DFT results

- monoclinic Ca2HgO2Cl2 (No. 12): r2SCAN average Ca-site bond length (3 nearest neighbors) 2.320 angstrom